DFT results

Crystal & Symmetry & Theory & Energy of formation [eV per atom] \\
\hline
MgHg3SeTe3 & Cm & AM05 & -0.3 \\